the gas-phase dissociative electron attachment e⁻ + Ir(allyl)(CO) → Ir(allyl)⁻ + CO was studied in ωB97M-V//ωB97X-D3(BJ) (remark: not checked against measurements), where its thermochemical threshold energy at 0 K equals 1.80 eV.
MoOCl4 adsorbed on a full inhibitor layer of ethanol (bound by EtOH → C2H5O* + ½ H2; 5.9 per nm²), less one molecule per cell, on bare molybdenum(110) (1.54 nm² supercell) was studied in rev-vdW-DF2//r²SCAN+rVV10 (remark: not checked against measurements; the adsorbed precursor is ionized, so this holds only at about one per cell; the reference layer relaxed to a lower form), where its molecular adsorption energy (negative if bound) equals -2.43 eV.
Within r²SCAN+rVV10, a free-standing HfO2 slab (parent phase: polar orthorhombic Pca21, orientation: (011), cation layers: 8) (polar axis along c, 1 O per surface replaced by 2 Cl each, per 37 Å² cell) (remark: not checked against measurements; includes the effect of the field from its faces' net charge; it may have no barrier to the lower form; rough, as the bare film leaves this phase; only metastable) is found to have an energy change from the bare film (per O replaced by 2 Cl, taking up HCl and giving off H2O, negative if favorable) of -1.716 eV.
the reaction Ir(CH2CHCH2)3(g) + 51/2 H2O2(g) → Ir(s) + 9 CO2(g) + 33 H2O(g) was studied in rev-vdW-DF2 (remark: this method missed its lab check, putting depositions too far uphill), where its electronic reaction energy equals -80.64 eV, its reaction free energy with each gas at 1 bar (200 °C) equals -91.12 eV, its reaction free energy with each gas at 1 bar (300 °C) equals -93.20 eV and its reaction free energy with each gas at 1 bar (400 °C) equals -95.22 eV.
Within RPBE//rev-vdW-DF2, dissociation of adsorbed Cu(CF3C(O)CC(CF3)O) into Cu* and CF3C(O)CC(CF3)O* on Cu(111) is found to have an activation barrier from the adsorbed reactant of 0.17 eV.
Within PBEsol on HSE06 geometries, the Zn–H complex (Zn_Ga–H_i) in monoclinic IGZO in P2/m (Ga/Zn row ordering, +1 charge state, spin-1/2, near-C1 symmetry) is found to have a net spin on all the Ga atoms of -0.01 electrons, a net spin on all the H atoms of 0.00 electrons, a net spin on all the In atoms of 0.00 electrons, a net spin on all the O atoms of 0.89 electrons and a net spin on all the Zn atoms of 0.12 electrons.
Within r²SCAN ΔSCF on r²SCAN+rVV10 geometries, a C atom (in C2H4; bonded to 2 H and C, and to O of the surface) of reacted C2H4 (inserted into a surface Si-O bond) on dried amorphous SiO2, with strained, exposed Si and 1.4 free OH per nm² (coverage 0.69 per nm²) (remark: not checked against measurements; one small patch, and a learned potential made the glass; the surface is metastable, as it has a lower form; other products may be lower) is found to have a core-level C 1s binding-energy shift (relative to C bonded to 2 H and C in gaseous C2H4) of 1.56 eV, an initial-state part of the C 1s shift (relative to C bonded to 2 H and C in gaseous C2H4) of 2.47 eV and a final-state (screening) part of the C 1s shift (relative to C bonded to 2 H and C in gaseous C2H4) of -0.91 eV.
Within transition-state theory on r²SCAN+rVV10, the reaction [CHO2]* + HfCl4 → Cl* + [CHO2]HfCl3 at a full inhibitor layer of HCOOH (bound by HCOOH + NH2* → CHO2* + NH3; 4.3 per nm²), less one molecule per cell, on amorphous Si3N4 surface with 4.3 NH2 nm⁻² and 4.3 NH nm⁻² (1.16 nm² surface unit cell, gas-phase pressure of 10 Pa) (remark: not checked against measurements; an unconfirmed saddle; its edge-sharing tetrahedra may be unusually reactive; one patch of a glass that a learned potential made; the slab has a lower form; with estimated vibrations) is found to have a Arrhenius activation energy of the reaction from the adsorbed state (250 °C) of 1.39 eV, a log10 of the prefactor of the reaction from the adsorbed state in s⁻¹ (250 °C) of 13.1, a log10 of the rate constant of the reaction from the adsorbed state in s⁻¹ (250 °C) of -0.3, a log10 of the reverse rate constant in s⁻¹ (250 °C) of 6.9 and a log10 of the reaction probability per collision (250 °C) of -2.6.